Compound  System  Functional  Highest harmonic wavenumber [cm-1]
aqueous [Cu(SO4)(H2O)5]  octahedral, doublet, ligand bound by 1 sulfuryl O; ligand, in any protonation state: sulfate  B3LYP-D4/C-PCM with no outer waters  3844
aqueous C2H6O2  singlet, protonated at alcohol O ×2; ligand, in any protonation state: ethylene glycol  B3LYP-D4/C-PCM with no outer waters  3777
monocation [VCl2(H2O)4]⁺ in water solution  oct., spin mult. 3  B3LYP-D4/C-PCM with no outer waters  3800
[ReO4]- in aqueous media  tetrahedral configuration, multiplicity 1  B3LYP-D4/C-PCM with no outer waters  987
[Cu(C2H4NO2)(OH)]- in aqueous media  linear, singlet, ligand bound by 1 amine N; ligand, in any protonation state: glycinate  B3LYP-D4/C-PCM with no outer waters  3808
aqueous [Zn(CH3O3S)(H2O)5]⁺  octahedral, singlet, ligand bound by 1 sulfuryl O; ligand, in any protonation state: methanesulfonate  B3LYP-D4/C-PCM with no outer waters  3823
aqueous [Pb(C3H4N2)(OH)(H2O)2]⁺  seesaw, singlet, ligand bound by 1 ring N, protonated at ring N; ligand, in any protonation state: imidazole  B3LYP-D4/C-PCM with no outer waters  3833
aqueous [MoO3(C2H3NO2)]²⁻  distorted trigonal bipyramidal, singlet, ligand bound by 1 O on N and 1 carbonyl O; ligand, in any protonation state: acetohydroxamate  B3LYP-D4/C-PCM with no outer waters  3148
[FeF(OH)(H2O)4](aq)  octahedral geometry, quintet state  B3LYP-D4/C-PCM with no outer waters  3838
monocation [Ga(C4H4O6)(H2O)4]⁺ in water solution  octahedral, singlet, ligand bound by 1 alcohol O and 1 carboxyl O, protonated at alcohol O and carboxyl O; ligand, in any protonation state: L-tartrate  B3LYP-D4/C-PCM with no outer waters  3802
[YF(H2O)7]²⁺ in aqueous solution  trigonal dodecahedral, S = 0  B3LYP-D4/C-PCM with no outer waters  3846
[Hf(C2O4)2(H2O)4](aq)  square antiprismatic, singlet, ligand bound by 4 carboxyl O; ligand, in any protonation state: oxalate  B3LYP-D4/C-PCM with no outer waters  3817
monocation [Co(C2H2N3)(H2O)5]⁺ in water solution  octahedral, quartet, ligand bound by 1 ring N; ligand, in any protonation state: 1,2,3-triazole  B3LYP-D4/C-PCM with no outer waters  3827
monocation [In(H3SiO4)2(H2O)4]⁺ in water solution  octahedral, singlet, ligand bound by 2 O, protonated at O ×6; ligand, in any protonation state: silicate  B3LYP-D4/C-PCM with no outer waters  3816
[TeO2F4]²⁻ anion in water  singlet state, octahedral geometry  B3LYP-D4/C-PCM with no outer waters  760
[B(O2)(OH)3]²⁻ anion in water  tetrahedral, singlet, ligand bound by 1 O; ligand, in any protonation state: peroxide  B3LYP-D4/C-PCM with no outer waters  3833
monocation [Pt(C3H4N2)(OH)(H2O)2]⁺ in water solution  square planar, singlet, ligand bound by 1 ring N, protonated at ring N; ligand, in any protonation state: imidazole  B3LYP-D4/C-PCM with no outer waters  3786
aqueous [Sb(OH)4(H2O)2]⁺  distorted octahedral, singlet  B3LYP-D4/C-PCM with no outer waters  3764
monocation [VOF(OH)(H2O)3]⁺ in water solution  S = 0 state in a distorted octahedral environment  B3LYP-D4/C-PCM with no outer waters  3829
[BaCl(OH)(H2O)7](aq)  distorted tricapped trigonal prismatic, singlet  B3LYP-D4/C-PCM with no outer waters  3845
aqueous [Cu(NO3)(OH)(H2O)3]  square pyramidal, doublet, ligand bound by 1 O; ligand, in any protonation state: nitrate  B3LYP-D4/C-PCM with no outer waters  3838
[Al(C2H5O7P2)(H2O)4](aq)  octahedral, singlet, ligand bound by 2 phosphoryl O, protonated at alcohol O and phosphoryl O; ligand, in any protonation state: 1-hydroxyethane-1,1-diphosphonate  B3LYP-D4/C-PCM with no outer waters  3810
[Al(CHO2)(H2O)5]²⁺ in aqueous solution  octahedral, singlet, ligand bound by 1 carboxyl O; ligand, in any protonation state: formate  B3LYP-D4/C-PCM with no outer waters  3805
[Al(C2H3O2)(H2O)5]²⁺ in aqueous solution  octahedral, singlet, ligand bound by 1 carboxyl O; ligand, in any protonation state: acetate  B3LYP-D4/C-PCM with no outer waters  3806